Crystal; Symmetry; Case; Method; Result
Y2FeGa8; P4/mmm, #123; -; r2SCAN+SOC; Fe orbital moment for magnetization along the c axis 0.049 μ_B
RhIr2Al8; Immm, #71; -; DFT (r2SCAN); "electric field gradient asymmetry η at the rhodium nucleus 0.10; principal component of the electric field gradient at the iridium site -11.0 ×10²¹ V/m²; electric field gradient asymmetry η at the iridium nucleus 0.89; magnitude of CQ(Ir) 217 MHz; maximum iridium nuclear quadrupole resonance (NQR) frequency 122 MHz"
Ba3Zr2O7; I4/mmm, #139; O_i, at the allowed chemical potentials that minimize its formation energy; r2SCAN with HSE06 band edges; formation energy for EF in the middle of the band gap 1.29 eV
BiSb3Te6; R3m, #160; -; HSE06+SOC; "Seebeck tensor component Saa at 900 K without doping 25 uV/K; thermoelectric power of the undoped crystal parallel to the c axis at 300 K 364 uV/K; thermoelectric power of the undoped crystal parallel to the c axis at 600 K 292 uV/K; thermoelectric power of the undoped crystal parallel to the c axis at 900 K 238 uV/K"